Q: What does DFT (r2SCAN) give for orthorhombic Fe2GeSe4 (Pmn2_1)?
A: The magnetic moment per atom is 0.00 Bohr magnetons per atom.